Calculations on In on Hf's site next to Sc on Hf's site in monoclinic HfO2 (P21/c) (charge -1, spin 1/2, about C1 symmetry, nucleus: O with 2 Hf at 2.01 to 2.12 Å and 1 In at 2.11 Å, 2.93 Å from the atom with the most spin) with r2SCAN on HSE06 geometries (remark: a lower, rearranged state exists) yield a nuclear quadrupole coupling constant of ¹⁷O of -2.45 MHz and a ∫(ρ↑ − ρ↓) dV over the atom's Voronoi cell of 0.034 electrons.

Calculations on Ge at the Al position adjacent to La at the Al position in alpha-alumina (charge 0, spin 1/2, about C1 symmetry, nucleus: O with 3 Al at 1.84 to 1.96 Å and 1 Ge at 1.94 Å, 1.94 Å from the atom with the most spin) with r2SCAN on HSE06 geometries (remark: this charge is never the stable one) yield a nuclear quadrupole coupling constant of ¹⁷O of 2.41 MHz and a ∫(ρ↑ − ρ↓) dV over the atom's Voronoi cell of 0.138 electrons.

With HSE, we obtain for Ge at the Zr position adjacent to an O vacancy in baddeleyite (zirconia) (charge +1, spin 1/2, on the O site with 3 Zr at a mean 2.09 Å, about C1 symmetry, nucleus: O with 3 Zr at 2.10 to 2.20 Å, 2.45 Å from the atom with the most spin) (remark: this charge is never the stable one; the sign means little, as η is near 1) a nuclear quadrupole coupling constant of ¹⁷O of 0.27 MHz and an asymmetry parameter of the electric-field-gradient (EFG) tensor of 0.95.

Calculations on Pt on Ga's site in β-Ga2O3 (C2/m) (charge 0, spin 1/2, on the Ga site with 6 O at a mean 2.00 Å, about C1 symmetry, nucleus: O with 2 Ga at 1.81 to 1.89 Å and 1 Pt at 2.23 Å, 2.23 Å from the atom with the most spin) with r2SCAN on HSE06 geometries yield a nuclear quadrupole coupling constant of ¹⁷O of 4.75 MHz and a ∫(ρ↑ − ρ↓) dV over the atom's Voronoi cell of 0.168 electrons.